Simulation summary

polar orthorhombic (Pca21) HfO2 with Y on 12.5% of the cation sites and compensating vacancies on 3.12% of the O sites, with the dopants filling adjacent cation planes in turn, normal to the polar phase's b axis, stress-free, Hf28Y4O62 cell | r²SCAN+rVV10 | Y effective coordination number: 6.5 | average bond length of Y: 2.269 Å | Hf effective coordination number: 6.6 | average bond length of Hf: 2.127 Å | O effective coordination number: 3.4 | average bond length of O: 2.138 Å